DFT results

At the PBE0-D3(BJ) level, the gas-phase reaction Ir(hfac)(C2H4)2 → Ir(hfac)(C2H4) + C2H4 (hfac: hexafluoroacetylacetonato) shows a R(Ir-C_LG) in the reactant, LG = leaving group of 2.095 angstrom, a sum of Wiberg-Mayer bond orders to the leaving ligand of 1.24, a net Bader charge on the leaving group in the reactant of -0.06 e and an electronic dissociation energy to unrelaxed fragments of 322 kJ mol⁻¹. According to PBE0-D3(BJ), the gas-phase reaction IrCp(CO)(CNMe) → IrCp(CNMe) + CO (CNMe: methyl isocyanide) has a R(Ir-C_LG) in the reactant, LG = leaving group of 1.831 angstrom, a sum of Wiberg-Mayer bond orders to the leaving ligand of 1.18, a relaxed stretching force constant of the bond being broken of 453 N/m, a net Bader charge on the leaving group in the reactant of -0.22 e and an electronic dissociation energy to unrelaxed fragments of 336 kJ mol⁻¹. According to PBE0-D3(BJ), the gas-phase reaction Ir(dmp)3 → Ir(dmp)2 + dmp (dmp: 3-dimethylaminopropyl) has a R(Ir-C_LG) in the reactant, LG = leaving group of 2.046 angstrom, a R(Ir-N_LG) in the reactant, LG = leaving group of 2.416 angstrom, a sum of Wiberg-Mayer bond orders to the leaving ligand of 0.96, a net Bader charge on the leaving group in the reactant of -0.22 e and an electronic dissociation energy to unrelaxed fragments of 450 kJ mol⁻¹. According to PBE0-D3(BJ), the gas-phase reaction IrCl(CO)2 → IrCl(CO) + CO has a R(Ir-C_LG) in the reactant, LG = leaving group of 1.812 angstrom, a sum of Wiberg-Mayer bond orders to the leaving ligand of 1.22, a relaxed stretching force constant of the bond being broken of 368 N/m, a net Bader charge on the leaving group in the reactant of -0.07 e and an electronic dissociation energy to unrelaxed fragments of 306 kJ mol⁻¹. According to PBE0-D3(BJ), the gas-phase reaction IrCp(CO)(PMe3) → IrCp(PMe3) + CO has a R(Ir-C_LG) in the reactant, LG = leaving group of 1.814 angstrom, a sum of Wiberg-Mayer bond orders to the leaving ligand of 1.29, a relaxed stretching force constant of the bond being broken of 491 N/m, a net Bader charge on the leaving group in the reactant of -0.30 e and an electronic dissociation energy to unrelaxed fragments of 352 kJ mol⁻¹. At the PBE0-D3(BJ) level, the gas-phase reaction IrCp(CO)(PF3) → IrCp(PF3) + CO shows a R(Ir-C_LG) in the reactant, LG = leaving group of 1.841 angstrom, a sum of Wiberg-Mayer bond orders to the leaving ligand of 1.15, a relaxed stretching force constant of the bond being broken of 449 N/m, a net Bader charge on the leaving group in the reactant of -0.20 e and an electronic dissociation energy to unrelaxed fragments of 337 kJ mol⁻¹.